DFT results

dissociation step *Al(CH3)3 → *Al(CH3)2 + *CH3 on Al/Ru(10-15) with 5.9 Al atoms per nm² already on the surface, surface cell area 1.35 nm²; r2SCAN+rVV10//rev-vdW-DF2 (remark: the same calculation in rev-vdW-DF2 missed its lab check on clean surfaces' barriers; no saddle, as the path falls straight to the products; further bonds break past the saddle); barrier along the proposed path, relative to the gas-phase reactant -2.16 eV
I transfer from adsorbed SiH2I2 to the surface, leaving adsorbed SiH2I, on Si-terminated C54-TiSi2(111) already bearing 4.4 CH3CH(CH3)O per square nanometer, surface cell area 1.36 nm²; RPBE//rev-vdW-DF2 (remark: the layer has a lower arrangement that the search missed; the surface itself rearranges; counts from the reactant's rearranged layer; the top may be too high, as its layer is in a higher form than the reactant's; the search may have missed a lower arrangement of the layer; getting through the layer probably has a higher barrier; no saddle, and the path may rise further); barrier along the proposed path, relative to the gas-phase reactant 2.55 eV
the reaction SiH2Cl2* → SiHCl2* + H* on Si-terminated TaSi2(10-12) precovered with 7.9 Br per nm², 1.53 nm² cell; r2SCAN+rVV10//rev-vdW-DF2 (remark: the same calculation in rev-vdW-DF2 missed its lab check on clean surfaces' barriers; the layer has a lower arrangement that the search missed; the surface itself rearranges; the layer rearranges into a higher form than its reference, and a lower one may exist; may include a further rebuilding of the surface; the barrier may be far too high, as the top wasn't joined to the reactant; no saddle, as the path falls straight to the products); barrier along the proposed path, relative to the gas-phase reactant 1.27 eV
reaction Sc(MeCp)3* → Sc(MeCp)2* + (MeCp)* on Al/Sc-terminated Al3Sc(111) precovered with 10.3 Sc per nm², surface cell area 2.03 nm²; RPBE//rev-vdW-DF2 (remark: a lower path, on which other bonds change too, may exist; no saddle, as the path falls straight to the products; a reactant or product has no intact minimum); barrier along the proposed path, relative to the gas-phase reactant -1.21 eV